compound; system; method; remark; pre-modification mean ICOHP of the Ir-Ir back bonds that survive, at surface Ir that becomes bonded to 1 added F [eV]; ⟨ICOHP⟩ of intact Ir–Ir backbonds, after modification, surface Ir with 1 added F [eV]
3.9 F per nm² adsorbed on Ir(111) bearing a (2×2) quarter-monolayer of O in fcc hollows; 1.02 nm² surface cell; r2SCAN+rVV10; from a provisional projection; -1.48; -1.45